Formula  Space group  System  Functional  Volume [Å³/atom]
CaSrTi₂O₆ (calcium strontium titanium oxide)  Pmm2  -  MACE-MPA-0 (machine-learned potential)  12.2
SiPbN₂F₂  Cmmm  at a pressure of 2.5 GPa  AM05  11.9